Simulation summary

DFT-PBEsol run on ZnHgBr4 (zinc mercury bromide), 2D slab (remark: without LO-TO splitting) finished: highest Γ-point phonon frequency = 183 1/cm
DFT-PBEsol run on Li5NCl2 (space group R-3m), at 3 GPa (remark: without LO-TO splitting) finished: highest Γ-point phonon frequency = 697 1/cm
DFT-PBEsol run on intermetallic IrCo2 (space group P-3m1, #164) (remark: not the ground state; without LO-TO splitting) finished: highest Γ-point phonon frequency = 298 1/cm
MACE-MPA-0 (machine-learned potential) run on TiBiRu2O6 (titanium bismuth ruthenium oxide) (space group R3, #146) (remark: without LO-TO splitting) finished: highest Γ-point phonon frequency = 556 1/cm